First-principles data

Formula  Symmetry  System  Functional  Remark  Result
beta-Ga2O3  C2/m  Fe on Ga's site next to Zn on Ga's site, charge +2, spin 3, on the Ga site with 4 O at a mean 1.84 Å and the Ga site with 6 O at a mean 2.00 Å, about C1 symmetry, nucleus: O with 2 Ga at 1.82 to 1.96 Å and 1 Fe at 1.98 Å, 1.98 Å from the atom with the most spin  r2SCAN on HSE06 geometries  the ground state is unsure  CQ(¹⁷O) 4.53 MHz; Voronoi atomic spin population ρ 0.187 electrons
hafnium silicate  #141  vacancy-phosphorus pair (v_Hf–P_Si), charge 0, spin 1/2, about C1 symmetry, nucleus: O with 1 Si at 1.63 Å and 2 Hf at 2.11 to 2.26 Å, 2.85 Å from the atom with the most spin  r2SCAN on HSE06 geometries  this charge is never the stable one  CQ(¹⁷O) 2.66 MHz; Voronoi atomic spin population ρ 0.018 electrons
HfZrO4  Pc  Al on Zr's site next to La on Hf's site, polar orthorhombic phase, Hf and Zr in alternate (001) planes, charge -1, spin 1/2, about C1 symmetry, nucleus: O with 1 O at 2.11 Å, 1 Zr at 2.12 Å and 2 Hf at 2.13 to 2.17 Å, 2.11 Å from the atom with the most spin  r2SCAN on HSE06 geometries  this charge is never the stable one  CQ(¹⁷O) -6.14 MHz; Voronoi atomic spin population ρ 0.442 electrons
bixbyite indium oxide  #206  iridium substitutional on indium (Ir_In), charge +1, spin 1/2, on the In site with 6 O at a mean 2.18 Å, about Ci symmetry, nucleus: O with 1 Ir at 2.01 Å and 3 In at 2.21 to 2.29 Å, 2.01 Å from the atom with the most spin, mean of 2 alike  r2SCAN on HSE06 geometries  -  CQ(¹⁷O) -4.12 MHz; Voronoi atomic spin population ρ 0.049 electrons
α-alumina  #167  iridium substitutional on aluminum (Ir_Al), charge +2, spin 1, about C1 symmetry, nucleus: O with 3 Al at 1.91 to 2.12 Å and 1 Ir at 1.96 Å, 1.96 Å from the atom with the most spin  r2SCAN on HSE06 geometries  -  CQ(¹⁷O) -4.51 MHz; Voronoi atomic spin population ρ 0.071 electrons
InGaZnO4  P2/m  W on In's site next to a vacancy of Zn, Ga and Zn ordered in rows, charge 0, spin 1/2, on the In site with 6 O at a mean 2.19 Å, about C1 symmetry, nucleus: O with 1 Ga at 1.92 Å, 2 In at 2.16 to 2.19 Å and 1 W at 2.60 Å, 2.6 Å from the atom with the most spin  PBEsol on HSE06 geometries  sensitive to the k-mesh  CQ(¹⁷O) -1.63 MHz; Voronoi atomic spin population ρ 0.011 electrons
hexagonal germanium dioxide  -  sulfur substitutional on oxygen (S_O), charge +1, spin 1/2, about C1 symmetry, nucleus: O with 2 Ge at 1.73 to 1.75 Å, 3.02 Å from the atom with the most spin  r2SCAN on HSE06 geometries  a lower, rearranged state exists  CQ(¹⁷O) -6.98 MHz; Voronoi atomic spin population ρ 0.039 electrons
monoclinic hafnium oxide  #14  scandium-carbon pair (Sc_Hf–C_O), charge +1, spin 1, on the O site with 3 Hf at a mean 2.08 Å, about C1 symmetry, nucleus: O with 4 Hf at 2.11 to 2.26 Å, 2.56 Å from the atom with the most spin  HSE06  the ground state is unsure; the sign means little, as η is near 1  CQ(¹⁷O) -1.03 MHz; η 0.92
alpha-quartz SiO2  P3221  C on O's site next to interstitial Li, charge 0, spin 1/2, about C1 symmetry, nucleus: O with 2 Si at 1.60 Å, 2.79 Å from the atom with the most spin  r2SCAN on HSE06 geometries  -  CQ(¹⁷O) -5.43 MHz; Voronoi atomic spin population ρ 0.020 electrons
rutile (titanium dioxide)  -  magnesium-magnesium pair (Mg_Ti–Mg_Ti), charge -1, spin 1/2, about C1 symmetry, nucleus: O with 1 O at 1.32 Å, 2 Mg at 2.03 to 2.25 Å and 1 Ti at 2.56 Å, 1.32 Å from the atom with the most spin  PBEsol on HSE06 geometries  this charge is never the stable one; the sign means little, as η is near 1  CQ(¹⁷O) 14.5 MHz
monoclinic zirconia  -  titanium-scandium pair (Ti_Zr–Sc_Zr), charge 0, spin 1/2, about C1 symmetry, nucleus: O with 3 Zr at 2.04 to 2.18 Å, 2.9 Å from the atom with the most spin  r2SCAN on HSE06 geometries  a lower, rearranged state exists  CQ(¹⁷O) -0.99 MHz; Voronoi atomic spin population ρ 0.037 electrons
cubic Y2O3  Ia-3  Ge on Y's site next to N on O's site, charge +1, spin 1/2, on the Y site with 6 O at a mean 2.28 Å, about C1 symmetry, nucleus: O with 1 Ge at 1.83 Å and 3 Y at 2.38 to 2.48 Å, 2.84 Å from the atom with the most spin  r2SCAN on HSE06 geometries  -  CQ(¹⁷O) -4.81 MHz; Voronoi atomic spin population ρ 0.022 electrons
MgO  Fm-3m  Ti on Mg's site next to a vacancy of Mg, charge +1, spin 1/2, about Cs symmetry, nucleus: O with 5 Mg at 2.12 to 2.23 Å, with the most spin  r2SCAN on HSE06 geometries  HSE06, which gave the structure, may spread the hole too far  CQ(¹⁷O) -10.8 MHz; Voronoi atomic spin population ρ 0.595 electrons
tetragonal strontium titanate  -  ruthenium substitutional on titanium (Ru_Ti), charge +2, spin 1, about C1 symmetry, nucleus: O with 1 Ru at 1.87 Å, 1 Ti at 2.12 Å and 3 Sr at 2.71 to 2.81 Å, 1.87 Å from the atom with the most spin  DD-PBE0 on HSE06 geometries  some of the distortion may be the host's own; the sign means little, as η is near 1  CQ(¹⁷O) 2.97 MHz
hexagonal La2O3  P-3m1  Ge on La's site next to interstitial H, charge +1, spin 1/2, about Cs symmetry, nucleus: O with 1 H at 0.98 Å and 5 La at 2.58 to 2.85 Å, 3.28 Å from the atom with the most spin  r2SCAN on HSE06 geometries  this charge is never the stable one  CQ(¹⁷O) -7.06 MHz; Voronoi atomic spin population ρ 0.021 electrons
zinc oxide  -  sulfur-copper pair (S_O–Cu_Zn), charge 0, spin 1/2, about Cs symmetry, nucleus: O with 4 Zn at 1.97 to 1.98 Å, 5.4 Å from the atom with the most spin  PBEsol on HSE06 geometries  the sign means little, as η is near 1  CQ(¹⁷O) -0.38 MHz
zircon-type ZrSiO4  -  hydrogen-hydrogen pair (H_i–H_i), charge -1, spin 1/2, about C1 symmetry, nucleus: O with 1 Si at 1.61 Å and 2 Zr at 2.18 to 2.19 Å, 2.19 Å from the atom with the most spin  r2SCAN on HSE06 geometries  this charge is never the stable one  CQ(¹⁷O) -2.62 MHz; Voronoi atomic spin population ρ 0.025 electrons